Simulation summary

ZnNi9O10 (space group P-1) by r2SCAN+DMFT at 600 K with no U on the anions -> threshold energy hν for an absorption coefficient of 5 per μm (insulator, DMFT) 4.3 eV, DMFT-calculated solar absorptivity at a film thickness of 200 nm 0.5 %, α_DMFT(λ = 633 nm) 0.0 per μm, reflectance at a wavelength of 633 nm from dynamical mean-field theory 12 %, PM-state gap in the DMFT optical-response calculation 2.8 eV
VHfO₄ (space group C2/m) by r2SCAN+DMFT at 600 K with no U on the anions -> threshold energy hν for an absorption coefficient of 5 per μm (insulator, DMFT) 3.8 eV, solar absorptance α_s of the 200 nm insulating film (DMFT) 27 %, α_DMFT(λ = 633 nm) 1.1 per μm, reflectance at a wavelength of 633 nm from dynamical mean-field theory 13 %